Computed values

[DFT (PBEsol)] MgHf2N3I [P4/mmm], neutral missing N atom (6-fold site), 28-atom supercell, referenced to the pure elements: E_f = 3.78 eV
[DFT (PBEsol)] In4GaAs5 [Cm], neutral missing In atom (site 2 of 4), 30-atom supercell, referenced to the pure elements: E_f = 3.06 eV
[DFT (PBE)] Hf4CN3 [Cmmm], neutral C-on-N antisite defect (site 2 of 2), 32-atom supercell, referenced to the pure elements: E_f = 1.10 eV
[PET-OMat-S (machine-learned potential)] HfTaS2Se2 [Pm], neutral S vacancy (next to 2 Hf and 1 Ta), 24-atom cell, from the pure elements (remark: doubtful: it includes the strain energy of another functional's geometry): E_f = 3.35 eV
[DFT (r2SCAN)] HfFeGe [P31m], neutral missing Ge atom (next to 6 Fe and 3 Hf), 27-atom supercell, referenced to the pure elements (remark: doubtful: it includes the strain energy of another functional's geometry): E_f = -0.22 eV
[DFT (PBE)] CaPbTe2 [P4/mmm], neutral interstitial H, 32-atom supercell, referenced to the pure elements (remark: doubtful): E_f = 1.40 eV
[DFT (PBEsol)] sillimanite (Al2SiO5) [Pnma], neutral missing Al atom (4-fold site), 32-atom supercell, referenced to the pure elements: E_f = 12.99 eV
[DFT (PBEsol)] LiFeP [P4/nmm], neutral Li vacancy, 24-atom cell, from the pure elements: E_f = 1.73 eV
[DFT (PBEsol)] In2GaAlO6 [P-6m2], neutral missing O atom (next to 1 Al), 30-atom supercell, referenced to the pure elements (remark: doubtful: it includes the strain energy of another functional's geometry): E_f = 4.73 eV
[SevenNet-0 (machine-learned potential)] Y3Si2F [P-4m2], neutral Si vacancy, 24-atom cell, from the pure elements: E_f = 0.72 eV
[DFT (PBE)] ZrTiSi4 [Amm2], neutral missing Ti atom, 30-atom supercell, referenced to the pure elements: E_f = 2.79 eV
[DFT (LDA)] WSTe [P-6m2], neutral missing Te atom, 24-atom supercell, referenced to the pure elements (remark: doubtful: it includes the strain energy of another functional's geometry): E_f = 1.97 eV
[DFT (PBE)] YNbSi4 [Amm2], neutral missing Y atom, 30-atom supercell, referenced to the pure elements (remark: doubtful: it includes the strain energy of another functional's geometry): E_f = 3.54 eV
[LAK] Ta3NbC4 [I4/mmm], neutral missing Ta atom (site 2 of 2), 32-atom supercell, referenced to the pure elements (remark: doubtful: it includes the strain energy of another functional's geometry): E_f = 3.59 eV
[DFT (PBE)] Nb3WSi8 [Immm], neutral missing Si atom (site 1 of 3), 36-atom supercell, referenced to the pure elements: E_f = 3.01 eV
[PET-OMAD-S (machine-learned potential)] W5Ge4Si6 [P1], neutral missing Ge atom (site 2 of 4), 30-atom supercell, referenced to the pure elements: E_f = 1.53 eV